Calculations on an O atom (bonded to 3 In; 3.10 Å from the defect) at an O vacancy holding one H (charge -1; as H on metal; the missing O was bonded to 2 In and 1 Ga; nearest metals Ga at 1.9 Å, In at 2.2 Å, In at 2.3 Å, In at 3.0 Å and In at 3.6 Å) in non-crystalline In-Ga oxide of metal composition In:Ga = 2:1 with r²SCAN (remark: not checked against measurements; a learned potential made the glass; it may ionize in a larger cell; metals trap two of the electrons, and in HSE06 such forms are almost never as stable as charge +1; includes a lasting rearrangement of the glass; without the cell's charged background, about 0.2 eV higher per unit of positive charge; with the core hole its sign may differ) yield an O 1s binding energy shift in the initial-state approximation, relative to the O mean in the pristine film of -0.16 eV and an initial-state ΔBE(O 1s) vs. the same atom without the defect of 0.12 eV.
Calculations on an O atom (bonded to 4 In; 3.21 Å from the defect) at two interstitial H from a split H2 (charge 0; as one H on metal and a hydroxyl; the metals nearest to either H are In at 1.7 Å, In at 2.7 Å, In at 2.8 Å, In at 2.9 Å and In at 3.2 Å) in In2O3 in the amorphous phase with r²SCAN (remark: not checked against measurements; a learned potential made the glass; includes a lasting rearrangement of the glass; with the core hole its sign may differ) yield an O 1s binding energy shift in the initial-state approximation, relative to the O mean in the pristine film of -0.03 eV and an initial-state ΔBE(O 1s) vs. the same atom without the defect of 0.15 eV.
With r²SCAN, we obtain for an O atom (bonded to 2 In and 2 Zn; 3.63 Å from the defect) at an O vacancy (charge 0; the missing O was bonded to 3 In and 1 Zn; nearest metals Zn at 1.6 Å, In at 2.0 Å, In at 2.0 Å, In at 2.9 Å and In at 3.1 Å) in non-crystalline In-Zn oxide of metal composition In:Zn = 1:1 (remark: not checked against measurements; a learned potential made the glass; with the core hole its sign may differ) an O 1s binding energy shift in the initial-state approximation, relative to the O mean in the pristine film of 0.36 eV and an initial-state ΔBE(O 1s) vs. the same atom without the defect of 0.03 eV.
Calculations on an O atom (bonded to 3 In; to 3 In and 1 Ga without the defect; 2.27 Å from the defect) at an O vacancy (charge 0; the missing O was bonded to 3 In and 1 Ga; nearest metals Ga at 1.8 Å, In at 2.0 Å, In at 2.0 Å, In at 2.8 Å and In at 3.6 Å) in non-crystalline In-Ga oxide of metal composition In:Ga = 1:2 with r²SCAN (remark: not checked against measurements; a learned potential made the glass; with the core hole its sign may differ) yield an O 1s binding energy shift in the initial-state approximation, relative to the O mean in the pristine film of -0.10 eV and an initial-state ΔBE(O 1s) vs. the same atom without the defect of 0.17 eV.
With r²SCAN, we obtain for an O atom (bonded to 1 In and 2 Zn; to 1 In and 3 Zn without the defect; 2.19 Å from the defect) at an O vacancy (charge 0; the missing O was bonded to 1 In and 3 Zn; nearest metals Zn at 1.7 Å, Zn at 1.8 Å, In at 2.2 Å, Zn at 2.7 Å and In at 3.0 Å) in non-crystalline In-Zn oxide of metal composition In:Zn = 1:2 (remark: not checked against measurements; a learned potential made the glass; it may ionize in a larger cell; includes a lasting rearrangement of the glass; with the core hole its sign may differ) an O 1s binding energy shift in the initial-state approximation, relative to the O mean in the pristine film of -0.15 eV and an initial-state ΔBE(O 1s) vs. the same atom without the defect of -0.02 eV.
Calculations on an O atom (bonded to 3 Ga; 2.68 Å from the defect) at an O vacancy (charge +2; the missing O was bonded to 3 Ga; nearest metals Ga at 2.0 Å, Ga at 2.0 Å, Ga at 2.3 Å, Ga at 2.8 Å and Ga at 3.0 Å) in non-crystalline In-Ga oxide of metal composition In:Ga = 1:5 with r²SCAN (remark: not checked against measurements; a learned potential made the glass; without the cell's charged background, about 0.2 eV higher per unit of positive charge; with the core hole its sign may differ) yield an O 1s binding energy shift in the initial-state approximation, relative to the O mean in the pristine film of 0.60 eV and an initial-state ΔBE(O 1s) vs. the same atom without the defect of 0.76 eV.
Calculations on an O atom (bonded to 1 Ga and 2 Zn; 2.80 Å from the defect) at an O vacancy (charge 0; the missing O was bonded to 2 Ga and 1 Zn; nearest metals Zn at 1.5 Å, Ga at 1.6 Å, Ga at 1.8 Å, Ga at 3.1 Å and Ga at 3.3 Å) in non-crystalline Ga-Zn oxide of metal composition Ga:Zn = 2:1 with r²SCAN (remark: not checked against measurements; a learned potential made the glass; with the core hole its sign may differ) yield an O 1s binding energy shift in the initial-state approximation, relative to the O mean in the pristine film of -0.61 eV and an initial-state ΔBE(O 1s) vs. the same atom without the defect of 0.03 eV.
Calculations on an O atom (bonded to 2 Ga and 1 Zn; 3.33 Å from the defect) at interstitial H (charge +1; as a hydroxyl; nearest metals Zn at 2.3 Å, Ga at 2.6 Å, In at 2.6 Å, In at 2.7 Å and Ga at 2.9 Å) in non-crystalline In–Ga–Zn oxide with [In]:[Ga]:[Zn] = 2:3:1 with r²SCAN (remark: not checked against measurements; a learned potential made the glass; without the cell's charged background, about 0.2 eV higher per unit of positive charge; with the core hole its sign may differ) yield an O 1s binding energy shift in the initial-state approximation, relative to the O mean in the pristine film of -0.03 eV and an initial-state ΔBE(O 1s) vs. the same atom without the defect of 0.11 eV.
With r²SCAN, we obtain for an O atom (bonded to 2 In and 1 Ga; 3.70 Å from the defect) at interstitial H (charge -1; as H on metal; nearest metals Zn at 1.6 Å, Ga at 1.8 Å, Ga at 2.6 Å, Ga at 3.2 Å and In at 3.2 Å) in non-crystalline In–Ga–Zn oxide with [In]:[Ga]:[Zn] = 1:2:1 (remark: not checked against measurements; a learned potential made the glass; usually not the lowest form at this charge; includes a lasting rearrangement of the glass; without the cell's charged background, about 0.2 eV higher per unit of positive charge; with the core hole its sign may differ) an O 1s binding energy shift in the initial-state approximation, relative to the O mean in the pristine film of -0.80 eV and an initial-state ΔBE(O 1s) vs. the same atom without the defect of -0.63 eV.
Calculations on an O atom (bonded to 1 Ga and 2 Zn; 3.40 Å from the defect) at interstitial H (charge -1; as a hydroxyl; nearest metals Zn at 2.6 Å, In at 2.7 Å, In at 3.0 Å, In at 3.1 Å and In at 3.1 Å) in non-crystalline In–Ga–Zn oxide with [In]:[Ga]:[Zn] = 2:1:1 with r²SCAN (remark: not checked against measurements; a learned potential made the glass; metals trap two of the electrons, and in HSE06 such forms are almost never as stable as charge +1; includes a lasting rearrangement of the glass; without the cell's charged background, about 0.2 eV higher per unit of positive charge; with the core hole its sign may differ) yield an O 1s binding energy shift in the initial-state approximation, relative to the O mean in the pristine film of 0.23 eV and an initial-state ΔBE(O 1s) vs. the same atom without the defect of 0.06 eV.
With r²SCAN, we obtain for an O atom (bonded to 4 In; 3.19 Å from the defect) at interstitial H (charge +1; as a hydroxyl; nearest metals In at 2.6 Å, In at 2.7 Å, In at 2.8 Å, In at 2.9 Å and In at 3.1 Å) in amorphous In-Zn oxide (In:Zn = 5:1) (remark: not checked against measurements; a learned potential made the glass; without the cell's charged background, about 0.2 eV higher per unit of positive charge; with the core hole its sign may differ) an O 1s binding energy shift in the initial-state approximation, relative to the O mean in the pristine film of 0.13 eV and an initial-state ΔBE(O 1s) vs. the same atom without the defect of -0.05 eV.
Calculations on an O atom (bonded to 3 In and 1 Zn; 2.57 Å from the defect) at interstitial H (charge -1; as H on metal; nearest metals In at 1.9 Å, In at 2.0 Å, Zn at 2.5 Å, In at 3.0 Å and In at 3.6 Å) in amorphous In-Ga-Zn oxide (In:Ga:Zn = 10:1:1) with r²SCAN (remark: not checked against measurements; a learned potential made the glass; usually not the lowest form at this charge; without the cell's charged background, about 0.2 eV higher per unit of positive charge; with the core hole its sign may differ) yield an O 1s binding energy shift in the initial-state approximation, relative to the O mean in the pristine film of -0.20 eV and an initial-state ΔBE(O 1s) vs. the same atom without the defect of -0.25 eV.